compound; space group; method; harmonic mean of the directional hole effective masses [m_e]
Rb3Li2I5; Immm, No. 71; r2SCAN meta-GGA; 0.972